## monoclinic Hf2ZrTi2N5 (C2/m, No. 12), neutral antisite Hf on the Ti sublattice (HfTi), supercell size: 30 atoms
r2SCAN+SOC results
density of states within about 0.4 eV of the Fermi level: 0.364 states/eV per atom

## trigonal ordered Sn0.5Ge0.5 (P3m1, No. 156)
PBE results
density of states within about 0.4 eV of the Fermi level: 0.148 states/eV per atom

## trigonal HfNbSnS6 (P3m1, No. 156), P-for-S substitution (PS) (site 5 of 6), substituted fraction x = 1/24
PBE results
density of states within about 0.4 eV of the Fermi level: 0.224 states/eV per atom

## tetragonal YTi2Ga4 (I4/mmm, No. 139), Si-for-Ga substitution (SiGa), 25% Si doping
rSCAN results
density of states within about 0.4 eV of the Fermi level: 0.632 states/eV per atom

## cubic MgAg2La (Fm-3m, No. 225)
r2SCAN results
density of states within about 0.4 eV of the Fermi level: 0.706 states/eV per atom

## hexagonal MoSiC2 (P63mc, No. 186), Ta-for-Mo substitution (TaMo), 12.5% Ta doping
PBE results
remark: doubtful: the average over energy may be far from the value at the Fermi level itself, and can even change the other way
density of states within about 0.4 eV of the Fermi level: 0.435 states/eV per atom

## hexagonal TaMoCN (P-6m2, No. 187)
revTPSS results
density of states within about 0.4 eV of the Fermi level: 0.427 states/eV per atom

## monoclinic TiNb2Al9 (C2/m, No. 12)
PBEsol results
density of states within about 0.4 eV of the Fermi level: 0.280 states/eV per atom

## orthorhombic TaTi3Si4 (Pmmm, No. 47), neutral antisite Ta on the Si sublattice (TaSi) (site 1 of 2), supercell size: 32 atoms
PBE results
density of states within about 0.4 eV of the Fermi level: 0.624 states/eV per atom

## triclinic Ta4Nb2C2N (P1, No. 1)
r2SCAN results
density of states within about 0.4 eV of the Fermi level: 0.328 states/eV per atom
energy of mixing from Ta4Nb2N3 and Ta4Nb2C3 in the Cm structure: -13.52 meV/atom

## rhombohedral Ti3NbCN3 (R3m, No. 160), O-for-N substitution (ON) (site 2 of 3), 8.33% O doping
PBE results
density of states within about 0.4 eV of the Fermi level: 0.406 states/eV per atom

## monoclinic Ir2PtCuAl4 (Pm, No. 6), neutral Cu vacancy (VCu), supercell size: 32 atoms
PBE results
density of states within about 0.4 eV of the Fermi level: 0.458 states/eV per atom

## cubic LuIn3 (Pm-3m, No. 221)
PBE results
remark: doubtful
density of states within about 0.4 eV of the Fermi level: 0.359 states/eV per atom

## tetragonal TiCd (P4/nmm, No. 129)
r2SCAN+rVV10 results
density of states within about 0.4 eV of the Fermi level: 0.603 states/eV per atom

## hexagonal ordered Rb0.5K0.5Ba3 (P-6m2, No. 187), neutral antisite Rb on the Ba sublattice (RbBa) (site 1 of 2), supercell size: 24 atoms
r2SCAN results
density of states within about 0.4 eV of the Fermi level: 1.511 states/eV per atom

## Hf4ZrSc3Si4Ge4 (Cm)
PBEsol results
density of states within about 0.4 eV of the Fermi level: 0.434 states/eV per atom
energy of mixing from HfZrSiGe and HfScSiGe in the Pmn21 structure: 0.517 meV/atom

## rhombohedral Ti3Hf2C2N3 (R3m, No. 160), W-for-Hf substitution (WHf) (site 1 of 2), substituted fraction x = 1/8
r2SCAN+SOC results
density of states within about 0.4 eV of the Fermi level: 0.315 states/eV per atom

## cubic ordered Al0.25In0.75 (Pm-3m, No. 221)
r2SCAN results
remark: doubtful
density of states within about 0.4 eV of the Fermi level: 0.471 states/eV per atom

## alpha-Ta2C (P-3m1), W substituting for Ta, 1 in 18
PBEsol results
density of states within about 0.4 eV of the Fermi level: 0.290 states/eV per atom

## trigonal ordered Hf0.5Ti0.5N (P3m1, No. 156), O-for-N substitution (ON) (site 4 of 6), 16.7% O doping
r2SCAN results
density of states within about 0.4 eV of the Fermi level: 0.369 states/eV per atom

## B1 HfC, W-for-Hf substitution (WHf), substituted fraction x = 1/16
TPSS results
density of states within about 0.4 eV of the Fermi level: 0.184 states/eV per atom

## orthorhombic PdCu7 (Pmmm, No. 47), Cd-for-Cu substitution (CdCu) (site 4 of 4), 14.3% Cd doping
PBEsol results
density of states within about 0.4 eV of the Fermi level: 0.299 states/eV per atom

## TaSiC2 (P63mc), P substituting for C (next to 3 Si and 1 Ta), 1 in 16
RPBE results
density of states within about 0.4 eV of the Fermi level: 0.336 states/eV per atom

## trigonal Li6CdTl5 (P3m1, No. 156)
PBEsol results
density of states within about 0.4 eV of the Fermi level: 0.334 states/eV per atom